formula & symmetry & case & theory & result \\
\hline
diamond cubic silicon & Fd-3m, cubic & C interstitial adjacent to the H interstitial, charge +1, Cs symmetry, local vibrational mode: the highest of 7, mainly a stretch of C-H & r²SCAN & Δω$_{harm}$ (H→D at the defect) -788.2 cm^-1; harmonic frequency ratio r = ω(H)/ω(D) for deuterium substitution of the defect's hydrogen 1.364; ¹²C→¹³C isotope shift of the harmonic frequency for the defect's C atom -8.4 cm^-1 \\
4H-SiC & P63mc & B on C's site next to interstitial O, 4H polytype, charge +1, Cs symmetry, local vibrational mode: the 2nd highest of 4, an asymmetric Si-B-Si stretch & r²SCAN & change in harmonic wavenumber when the defect's boron-11 atom is replaced by boron-10 37.6 cm^-1 \\